Simulation summary

When Ga4AlAs5 in R3m is calculated with GGA-PBEsol (remark: doubtful), the static ε$_r$ is 15.

We ran GGA-PBEsol on Ca$_3$PbF$_8$ in #221 (under biaxial strain of +0.8% in the (001) plane) and found that its static ε$_r$ is 12.

When rutile SnO2 in P42/mnm is calculated with GGA-PBEsol (remark: doubtful: two programs disagree under PBEsol), the static ε$_r$ is 12. In experiments on it, the static permittivity is 14 (cassiterite, natural mineral grains).

We ran GGA-PBEsol on HfTiSn$_2$C$_4$ in #156 (under biaxial strain of -1% in the (11$\bar{2}$0) plane) (remark: doubtful) and found that its static ε$_r$ is 19.

When orthorhombic Bi$_2$SiO$_5$ in #36 (under +3.6% shear between [001] and [010]) is calculated with GGA-PBEsol, the static ε$_r$ is 30. Experiment gives unstrained Bi2SiO5 (orthorhombic, Cmc21) a static permittivity of 30.

When Ca$_2$SiGeO$_6$ in #26 is calculated with r²SCAN, the static ε$_r$ is 33.

When gamma-Ge$_3$N$_4$ (pressurized to 10 GPa) is calculated with r²SCAN, the static ε$_r$ is 14. Experimentally, Ge3N4 (phase not stated) has a static permittivity of 6.5 (film).

When Al$_5$PAs$_4$ in #160 is calculated with GGA-PBEsol, the static ε$_r$ is 11.